Calculated properties

* SnAu3P7 (P2_1/m), conduction electrons: r2SCAN + spin-orbit coupling (remark: The undoped crystal's own electrons and holes change the coefficient by 10 μV/K or more up to 10¹⁸ per cm³ at 300 K, up to 10¹⁹ at 600 K and up to 10²⁰ at 900 K, and the second set's often at heavier doping and lower temperature too. Those values hang on the gap, and on giving electrons and holes the same relaxation time. r2SCAN usually makes a gap too narrow. HSE06 gives these bands a gap of 0.47 eV) S at carrier concentration 1e+18 cm⁻³ and T = 300 K -168 uV/K, S at carrier concentration 1e+19 cm⁻³ and T = 300 K -214 uV/K, S at carrier concentration 1e+20 cm⁻³ and T = 300 K -66 uV/K, S at carrier concentration 1e+21 cm⁻³ and T = 300 K -35 uV/K
* pyrochlore AgSbO3, conduction electrons: r2SCAN + spin-orbit coupling (remark: The undoped crystal's own electrons and holes change the coefficient by 10 μV/K or more up to 10¹⁸ per cm³ at 900 K, and the second set's often at heavier doping and lower temperature too. Those values hang on the gap, and on giving electrons and holes the same relaxation time. r2SCAN usually makes a gap too narrow. HSE06 gives these bands a gap of 2.00 eV) S at carrier concentration 1e+18 cm⁻³ and T = 300 K -320 uV/K, S at carrier concentration 1e+19 cm⁻³ and T = 300 K -141 uV/K, S at carrier concentration 1e+20 cm⁻³ and T = 300 K -37 uV/K
* Sr3Te2S (P-3m1), p-type carriers: HSE06 + spin-orbit coupling S at carrier concentration 1e+18 cm⁻³ and T = 300 K 396 uV/K, S at carrier concentration 1e+19 cm⁻³ and T = 300 K 208 uV/K, S at carrier concentration 1e+20 cm⁻³ and T = 300 K 75 uV/K, S at carrier concentration 1e+21 cm⁻³ and T = 300 K 26 uV/K
* BaSn2O3 (Imma), electrons: HSE06 + spin-orbit coupling S at carrier concentration 1e+18 cm⁻³ and T = 300 K -465 uV/K, S at carrier concentration 1e+19 cm⁻³ and T = 300 K -270 uV/K, S at carrier concentration 1e+20 cm⁻³ and T = 300 K -100 uV/K, S at carrier concentration 1e+21 cm⁻³ and T = 300 K -25 uV/K
* alpha-As, conduction electrons: HSE06 + spin-orbit coupling S at carrier concentration 1e+18 cm⁻³ and T = 300 K 9 uV/K, S at carrier concentration 1e+19 cm⁻³ and T = 300 K 9 uV/K, S at carrier concentration 1e+20 cm⁻³ and T = 300 K 10 uV/K, S at carrier concentration 1e+21 cm⁻³ and T = 300 K -23 uV/K
* Mo2Te3Se (P3m1), p-type carriers: r2SCAN + spin-orbit coupling (remark: The undoped crystal's own electrons and holes change the coefficient by 10 μV/K or more up to 10¹⁸ per cm³ at 600 K and up to 10¹⁹ at 900 K, and the second set's often at heavier doping and lower temperature too. Those values, of which some even have their sign reversed, hang on the gap, and on giving electrons and holes the same relaxation time. r2SCAN usually makes a gap too narrow. HSE06 gives these bands a gap of 0.94 eV) S at carrier concentration 1e+18 cm⁻³ and T = 300 K 570 uV/K, S at carrier concentration 1e+19 cm⁻³ and T = 300 K 373 uV/K, S at carrier concentration 1e+20 cm⁻³ and T = 300 K 183 uV/K, S at carrier concentration 1e+21 cm⁻³ and T = 300 K 39 uV/K
* MgBaSe2 (Cmcm), conduction electrons: r2SCAN + spin-orbit coupling S at carrier concentration 1e+18 cm⁻³ and T = 300 K -399 uV/K, S at carrier concentration 1e+19 cm⁻³ and T = 300 K -209 uV/K, S at carrier concentration 1e+20 cm⁻³ and T = 300 K -67 uV/K
* Sr2CN2F2 (P-3m1), p-type carriers: HSE06 + spin-orbit coupling (remark: The holes are so heavy that they may hop rather than move in bands, which the calculation assumes) S at carrier concentration 1e+18 cm⁻³ and T = 300 K 858 uV/K, S at carrier concentration 1e+19 cm⁻³ and T = 300 K 660 uV/K, S at carrier concentration 1e+20 cm⁻³ and T = 300 K 462 uV/K, S at carrier concentration 1e+21 cm⁻³ and T = 300 K 266 uV/K